First-principles data

At the HSE06 level, tetragonal Mn₅Ge₃N₈ [P4̄] shows a band gap by HSE06 of 0.00 eV.
According to r²SCAN+D4, PSI3 [P21/m] has a volume of 37.9 Å³ per atom.
At the r²SCAN+rVV10 level, monoclinic LaCF [C2/m] shows a magnetic moment of 0.00 μB per atom.
At the r2SCAN level, orthorhombic Pt₂Hf₃Ge₃ [Cmcm] shows a formation energy of -0.84 eV per atom.